DFT results

formula	space group	functional	electronic dielectric permittivity εel (r2SCAN meta-GGA)
SnAg2BaS4	I222, #23	r²SCAN	5.95
Sc2GeSe4	Fd-3m	r²SCAN	13.20
Ti12GeW2O32	C2	r²SCAN	5.71
Ga2ZnGeAsP3	Cmc21, #36	r²SCAN	10.43
GaMg2LiK4As4	I-42m, #121	r²SCAN	6.18
PbSn2O6	P42/mnm	r²SCAN	5.02
ordered In0.5Ga0.5F2	Cc, #9	r²SCAN	3.40
ordered Hf0.5Zr0.5O2	P21, #4	r²SCAN	4.70